## Mn2Pd5Ge in #123
DFT-PBE results
max. atomic moment: 3.96 μB
Js: 0.00 T
modulus of the electron spin polarization P(EF): 0.0 %
E(lowest non-FM order) − E(FM): -14.1 meV per magnetic atom

## Cr(SO4)F in #82
r²SCAN+U results
max. atomic moment: 2.42 μB
Js: 0.00 T
E(lowest non-FM order) − E(FM): -15 meV per magnetic atom

## BaLaNiTcO6 in #1
r²SCAN+U results
max. atomic moment: 1.69 μB
Js: 0.00 T
E(lowest non-FM order) − E(FM): -5 meV per magnetic atom

## Ba11Gd4O17 in #166
DFT-r2SCAN results
max. atomic moment: 6.86 μB
Js: 0.00 T
E(lowest non-FM order) − E(FM): -3 meV per magnetic atom